We ran DFT (PBE) on trigonal ZnCd7Te8 (space group P3m1) (remark: doubtful: it includes the strain energy of another functional's geometry) and found that its energy of mixing from CdTe and ZnTe in the P63mc structure is 3.029 meV/atom. When hexagonal Zn3CdTe4 (space group P63mc) is calculated with DFT (PBE) (remark: doubtful: it includes the strain energy of another functional's geometry), the energy of mixing from CdTe and ZnTe in the P63mc structure is 3.945 meV/atom. When ZnCdTe2 (space group Pmc21) is calculated with DFT (PBE) (remark: doubtful: it includes the strain energy of another functional's geometry), the energy of mixing from CdTe and ZnTe in the P63mc structure is 4.526 meV/atom.